Calculated properties

DFT-HSE06 run on monoclinic ZrO2, nearest-neighbor N_{O}–H_{i} pair, charge -1, spin 1/2, on the O site with 3 Zr at a mean 2.09 Å, about C1 symmetry, nucleus: Zr with 7 O at 2.03 to 2.30 Å, 3.97 Å from the atom with the most spin (remark: hardly checked against measurements for such a metal; this charge is never the stable one; much of the isotropic part may be the PAW potential's error; the isotropic part is numerically unsure by about 3 MHz; the orbital term is left out, and may be large; the isotropic part lacks core polarization) finished: principal ⁹¹Zr hyperfine value (smallest in size) = 4.92 MHz, principal ⁹¹Zr hyperfine value (middle in size) = 5.30 MHz, principal ⁹¹Zr hyperfine value (largest in size) = 7.81 MHz
DFT-HSE06 run on alpha-quartz SiO2, nearest-neighbor Zr_{Si}–O_{i} pair, charge +2, spin 1, about C1 symmetry, nucleus: Zr with 5 O at 1.89 to 2.36 Å, part of the defect, 3.45 Å from the atom with the most spin (remark: the isotropic part is numerically unsure by about 3 MHz; the isotropic part lacks core polarization) finished: principal ⁹¹Zr hyperfine value (smallest in size) = 0.16 MHz, principal ⁹¹Zr hyperfine value (middle in size) = 0.47 MHz, principal ⁹¹Zr hyperfine value (largest in size) = 0.57 MHz
DFT-HSE06 run on ordered Hf0.5Zr0.5O2 (Pc), nearest-neighbor F_{O}–V_{O} pair, polar orthorhombic phase, Hf and Zr in alternate (001) planes, charge 0, spin 1/2, on the O site with 2 Hf and 1 Zr at a mean 2.11 Å and the O site with 2 Hf and 2 Zr at a mean 2.19 Å, about C1 symmetry, nucleus: Zr with 7 O at 2.03 to 2.30 Å, 3.56 Å from the atom with the most spin (remark: hardly checked against measurements for such a metal; much of the isotropic part may be the PAW potential's error; the isotropic part is numerically unsure by about 3 MHz; the orbital term is left out, and may be large; the isotropic part lacks core polarization) finished: principal ⁹¹Zr hyperfine value (smallest in size) = -6.87 MHz, principal ⁹¹Zr hyperfine value (middle in size) = -7.48 MHz, principal ⁹¹Zr hyperfine value (largest in size) = -8.71 MHz